DFT results

GaInAs2 in P3m1 by DFT-PBE (remark: doubtful: the cell and its end members may not have kept one structure) → energy of mixing from InAs and GaAs in the P63mc structure 28.73 meV/atom
Ga3InAs4 in P3m1 by DFT-PBE (remark: doubtful: the cell and its end members may not have kept one structure) → energy of mixing from InAs and GaAs in the P63mc structure 21.93 meV/atom